At the r2SCAN meta-GGA level, Cu₄Nb₃ in I4/mmm, No. 139 shows an electronic DOS in a window of about ±0.2 eV centered on the Fermi energy of 0.643 states/eV per atom.
According to HSE06 hybrid DFT, scheelite hafnium germanate (biaxial ε∥ = +1.2%, (110) plane) has a calculated band gap of 6.07 eV.
At the DFT (PBEsol) level, NiCs₂F₅ in P4/mmm, No. 123 shows a transverse acoustic velocity vT in polycrystalline form of 1.841 km s⁻¹ and a Debye temperature derived from elastic moduli of 223.1 K.
At the r2SCAN meta-GGA level, In2SbAs in P-4m2 (-0.5% uniaxial strain along [110]) shows a strain energy of 0.072 meV per atom and a σ (uniaxial, tension positive) of -0.176 GPa.